When Hg2ZnSeTe2 (space group P3m1) is calculated with PBEsol+D3(BJ), the computed energy band gap is 0.0 eV. When CdAl2C (space group P63/mmc) (on the lattice of GaAl2C) is calculated with AM05, the electronic density of states near the Fermi level (within about 0.2 eV) is 0.311 states/eV per atom. When VW3Se7Te (space group P3m1) is calculated with rVV10, the electronic density of states near the Fermi level (within about 0.4 eV) is 0.182 states/eV per atom, the spin polarization near the Fermi level is -14.71 %, the Hill shear modulus is 29.32 GPa, the polycrystalline Young's modulus (Hill) is 73.07 GPa, the C11 is 153.7 GPa and the C12 is 38.60 GPa. When Zn5Ir6Al (space group Immm) (-1% uniaxial strain along [100]) is calculated with r2SCAN+D3(BJ)-ATM, the computed energy band gap is 0.0 eV.